Simulation summary

| crystal | symmetry | system | functional | result |
|---|---|---|---|---|
| InAlO2 | R-3m | Ti substituting for Al, 1 in 7 | PET-OMAD-S (machine-learned potential) | substitutional energy -0.4 eV |
| tetragonal SrCrF4 | I4/mcm | S incorporated on the F sublattice, 1/16 substitution | hybrid DFT (HSE06) | average distance from the dopant site to its nearest neighbor 2.328 angstrom; volume change per atom 2.532 % |